Calculations on Sb_Co in Co2AlSi2 (No. 164) (1 in 12) with HISS yield a density of states within about 0.4 eV of the Fermi level of 0.153 states/eV per atom.
Calculations on Ir_Co (site 5 of 7) in Ru2Co7Cu7 (No. 156) (14.3% Ir) with PBEsol yield a density of states within about 0.4 eV of the Fermi level of 0.836 states/eV per atom, a spin polarisation near the Fermi level of -31.19 %, a net spin moment of the cell of 9.225 μB and a largest spin moment on one atom of 1.708 μB.
With r2SCAN+D3(BJ), we obtain for Ta2W2S7Te (No. 156) a density of states within about 0.4 eV of the Fermi level of 0.345 states/eV per atom.
Calculations on IrGaAl4 (I41/amd) with r2SCAN+rVV10+SOC yield a density of states within about 0.4 eV of the Fermi level of 0.311 states/eV per atom.
With r2SCAN+D3(BJ)-ATM, we obtain for Si_C in Nb2C (No. 62) (1 in 8) a density of states within about 0.4 eV of the Fermi level of 0.438 states/eV per atom.
With r2SCAN, we obtain for Na_Ir in IrSn2 (No. 225) (1 in 8) a density of states within about 0.4 eV of the Fermi level of 0.345 states/eV per atom.
Calculations on Ca2MgGa3Al4 (P-4m2) with r2SCAN yield a density of states within about 0.4 eV of the Fermi level of 0.248 states/eV per atom.
Calculations on Y8ZnP3Te4 (No. 166) with r2SCAN yield a density of states within about 0.4 eV of the Fermi level of 0.402 states/eV per atom.
With r2SCAN, we obtain for Ti2CuAlPt (No. 38) a density of states within about 0.4 eV of the Fermi level of 0.906 states/eV per atom.
Calculations on neutral V_As (site 3 of 3) in La2Co3PtAs4 (No. 115) (30-atom cell) with r2SCAN yield a density of states within about 0.4 eV of the Fermi level of 0.498 states/eV per atom, a spin polarisation near the Fermi level of -5.81 %, a net spin moment of the cell of 4.921 μB and a largest spin moment on one atom of 1.873 μB.
Calculations on neutral Al_Cu (next to 3 Ag, 6 Al, 2 Cu and 3 Ni) in NiAgCu4Al2 (No. 160) (32-atom cell) with r2SCAN+rVV10 yield a density of states within about 0.4 eV of the Fermi level of 0.294 states/eV per atom.
With r2SCAN+D3(BJ), we obtain for ordered PtS0.2Se1.8 (No. 156) a density of states within about 0.4 eV of the Fermi level of 0.203 states/eV per atom.
With HSE06, we obtain for Ag substituting for Ru in Ru2Al3 (I4/mmm) (1 in 10) a density of states within about 0.4 eV of the Fermi level of 0.163 states/eV per atom.
With PBEsol, we obtain for Ni_Au in Au2Ag7 (No. 162) (25% Ni) a density of states within about 0.4 eV of the Fermi level of 0.365 states/eV per atom.
With PBEsol, we obtain for neutral V_Ti in Zr2TiAu (No. 123) (32-atom cell) a density of states within about 0.4 eV of the Fermi level of 0.946 states/eV per atom.
Calculations on Ti2SiAs3 (No. 115) with optB86b-vdW yield a density of states within about 0.4 eV of the Fermi level of 0.343 states/eV per atom.
Calculations on FeRh4 (No. 139) with r2SCAN (remark: not the ground state) yield a density of states within about 0.4 eV of the Fermi level of 1.206 states/eV per atom, a spin polarisation near the Fermi level of -4.16 % and a largest spin moment on one atom of 3.267 μB.
With HSE06, we obtain for Ti3Sb (I4/mcm) a density of states within about 0.4 eV of the Fermi level of 0.704 states/eV per atom.
With N12, we obtain for neutral V_Hf (site 2 of 2) in Hf4Zr3N7 (No. 12) (42-atom cell) a density of states within about 0.4 eV of the Fermi level of 0.287 states/eV per atom.
Calculations on KSrNb2O6 (No. 65) with PBEsol yield a density of states within about 0.4 eV of the Fermi level of 0.177 states/eV per atom.
Calculations on a neutral Pd vacancy (site 1 of 4) in La3Pd8Cu (Cm) (36-atom cell) with r2SCAN+SOC yield a density of states within about 0.4 eV of the Fermi level of 0.409 states/eV per atom.
Calculations on CaCo4P2 (P42/mnm) with HSE06 (remark: doubtful: a missing or small moment may come from starting with too little spin, or none) yield a density of states within about 0.4 eV of the Fermi level of 0.441 states/eV per atom.
With HSE12, we obtain for a neutral Zr-on-Co antisite in Hf2Zr2Co2In5 (P2/m) (33-atom cell) a density of states within about 0.4 eV of the Fermi level of 0.360 states/eV per atom.
Calculations on neutral V_Ga (site 3 of 3) in Y2AuZn3Ga4 (No. 115) (30-atom cell) with HSE06 yield a density of states within about 0.4 eV of the Fermi level of 0.304 states/eV per atom.
With r2SCAN, we obtain for HfNb2VC4 (No. 139) a density of states within about 0.4 eV of the Fermi level of 0.403 states/eV per atom.
With HSE06, we obtain for Ti2C (No. 227) a density of states within about 0.4 eV of the Fermi level of 0.333 states/eV per atom.
With PBEsol, we obtain for In4AlGaAs2Sb4 (No. 21) a density of states within about 0.4 eV of the Fermi level of 0.416 states/eV per atom.
With optB88-vdW, we obtain for Sn substituting for Mg in CaMg4Pd2 (P42/mnm) (1 in 16) a density of states within about 0.4 eV of the Fermi level of 0.397 states/eV per atom.
With rev-vdW-DF2, we obtain for Zr4CuC2 (No. 63) a density of states within about 0.4 eV of the Fermi level of 0.635 states/eV per atom.
Calculations on Ta4W8PS19Se4 (No. 1) with HSE06+D3(BJ) yield a density of states within about 0.4 eV of the Fermi level of 0.304 states/eV per atom.
Calculations on Sn_Al in La6AlBi (No. 123) (1 in 4) with LDA yield a density of states within about 0.4 eV of the Fermi level of 1.129 states/eV per atom.
Calculations on Heusler Co2MnGa (Fm-3m) with HSE06 yield a density of states within about 0.4 eV of the Fermi level of 0.325 states/eV per atom, a spin polarisation near the Fermi level of -22.70 % and a largest spin moment on one atom of 4.005 μB. As measured, it has an ordered moment of 3 μB (L21, for Mn).